Crystal & Space group & System & Method & Result \\
\hline
NiCoSi$_{4}$ & P4/mmm & -0.75% uniaxial strain parallel to [001] & DFT (PBE) & volume per atom 13.0 Å³ per atom \\
HgAgAsS$_{3}$ & Cc & - & DFT (PBEsol) & heat of formation -0.16 eV per atom \\
BaAl2HfO6 & P4/mmm & at 5 GPa & DFT (PBEsol) & volume per atom 10.1 Å³ per atom \\
Ge$_{3}$Si$_{5}$C$_{4}$ & Pm & ε$_{biax}$ = +2.4% in the (100) plane & DFT (PBE) & volume per atom 14.1 Å³ per atom \\